Formula; Theory; Remark; Upper-terrace diffusion barrier (hopping) [eV]; Edge-diffusion activation barrier at the lower step edge (hop mechanism) [eV]; Step-descent barrier by hopping, from the upper step edge [eV]; Schwoebel barrier for hopping over the step edge (descent saddle less terrace saddle) [eV]; Exchange barrier for interlayer transport down the step, measured from the upper-edge site [eV]; EES (exchange), descent saddle relative to terrace saddle [eV]
isolated W adatom at the B-type step (triangular microfacet) on Rh(111); PBEsol; "the same calculation in r2SCAN+rVV10 missed its lab check on barriers; the adatom is metastable, as it's lower once it enters or rearranges the surface"; 0.449; 0.655; 0.950; 0.991; 0.062; 0.102